Computed values

Calculations on a neutral vacant Pt site (4-fold site) in Pt2BaAs2 [I4/mmm, no. 139] (30 atoms per supercell) with r2SCAN meta-GGA yield a density of electronic states g(E) within roughly 0.4 eV on either side of the Fermi level of 0.329 states/eV per atom. Calculations on the Zn5Pd6Fe (1 0 0) surface [C2/m, no. 12] (6.5 Å thick film) with HSE06 hybrid DFT (remark: doubtful: it includes the strain energy of another functional's geometry) yield an E_surf of 1.2 J/m2. Calculations on a neutral vacant Zr site in RhZrMg2 [C2/m, no. 12] (32-atom simulation cell, with respect to the elemental phases) with DFT (PBEsol) yield a defect formation enthalpy ΔH_f of 2.2 eV. Calculations on a neutral Na self-interstitial in Na2TiF6 (sodium hexafluorotitanate) [P-31m, no. 162] (27 atoms per supercell) with SOGGA yield a net magnetic moment of the simulation cell (spin only) of 1 μB and a maximum atom-resolved spin moment of 0.308 μB. Calculations on substitutional Zn on the Ge site in SnYb2Ge2 [P4/mbm, no. 127] (1 out of 12) with HSE06 hybrid DFT (remark: doubtful: it includes the strain energy of another functional's geometry) yield a substitution energy E_sub of 0.5 eV. Calculations on the (010) surface of La2IrPd [Amm2] (3.9 Å film) with optB88-vdW yield an E_vac − E_F of 1.7 eV. With HSE06 hybrid DFT, we obtain for V3Sc2O8 [C2/m, no. 12] a maximum atom-resolved spin moment of 1.603 μB. With HSE06 hybrid DFT, we obtain for a neutral vacant Ge site (site 2 of 3) in SnGe3SeTe3 [R3m, no. 160] (32 atoms per supercell) a theoretical largest gap near E_F of 0.526 eV and a theoretical occupied-unoccupied gap of 0.000 eV. With HSE06 hybrid DFT, we obtain for the CdMg2Se3 (0 1 0) surface [Cc, no. 9] (19.0 Å thick film) a theoretical E_g of 3.0 eV. With r2SCAN meta-GGA, we obtain for a neutral Ni-on-S antisite (4-fold site) in Ni4AuS8 [F-43m] (26-atom cell) a mean outward NN displacement Δr around the defect of 0.090 Å and a maximum host-atom displacement of 0.146 Å. Calculations on Al2NP [Pmn21] with PBE0-1/3 yield a theoretical largest gap near E_F of 2.219 eV and a theoretical occupied-unoccupied gap of 2.219 eV. With DFT (PBEsol), we obtain for the (11-20) facet of PbTe (lead telluride) [P63/mmc, no. 194] (6.7 Å thick film) an E_vac − E_F of 4.4 eV. As measured, PbTe (cubic, Fm-3m) has a work function of 5 eV (298 K). Calculations on the ordered InP0.5As0.5 (1 0 0) surface [Pca21, no. 29] (7.3 Å thick film) with r2SCAN meta-GGA yield an E_surf of 0.3 J/m2. Calculations on Sn3K2Te5 [C2/m, no. 12] with DFT (PBEsol) yield a volume of 36 A^3/atom. With rev-vdW-DF2, we obtain for a sheet of Ga2S2Te a density of electronic states g(E) within roughly 0.4 eV on either side of the Fermi level of 0.275 states/eV per atom. Calculations on substitutional Zr on the Y site (14-fold site) in In2RuY6 [P31m, no. 157] (1 out of 18) with DFT (PBEsol) yield a lattice parameter along the a axis of 8.494 Å, a c-axis length of 3.801 Å, a mean distance between the dopant and its 2 nearest neighbours of 2.562 Å and a relative change in volume per atom of -0.739 %. With r2SCAN meta-GGA, we obtain for Mg substituting for In in PtIn2 [Fm-3m] (1 in 16) a density of electronic states g(E) within roughly 0.4 eV on either side of the Fermi level of 0.391 states/eV per atom. Calculations on substitutional In on the Sn site (site 2 of 2) in Sn2NbZrS8 [Pm, no. 6] (1 out of 8) with PET-OMAD-S (machine-learned potential) (remark: doubtful: it includes the strain energy of another functional's geometry) yield a substitution energy E_sub of 0.1 eV. Calculations on substitutional P on the Se site in a sheet of TiSe2 (titanium diselenide) (1 out of 24) with PET-OMat-S (machine-learned potential) yield a substitution energy E_sub of 1.4 eV. With DFT (PBEsol), we obtain for the SrCl4 (1 0 0) surface [P-1, no. 2] (15.3 Å thick film) a CBM depth below vacuum of 4.8 eV. With MACE-MPA-0 (machine-learned potential), we obtain for substitutional Cu on the vanadium site in A15-type V3Ge (1 out of 24) a substitution energy E_sub of 0.9 eV. Calculations on a neutral vacant Pd site (site 2 of 4) in Zn2AgPd8 [C2/m, no. 12] (33 atoms per supercell) with DFT (PBEsol) yield a density of electronic states g(E) within roughly 0.4 eV on either side of the Fermi level of 0.839 states/eV per atom. Calculations on Bi substituting for Nb in NbB2 [P-3m1] (1 in 18) with r2SCAN meta-GGA yield a substitution energy E_sub of 8.7 eV. With DFT (PBEsol), we obtain for a (001) film of PdSr2 (around 10 angstroms thick, outermost strontium swapped out for lanthanum) a mean nearest-neighbour distance of 3.020 Å, a thickness between the outermost atoms of 9.098 Å and a shortest interatomic distance between a substituted site and the remainder of the film of 2.945 Å.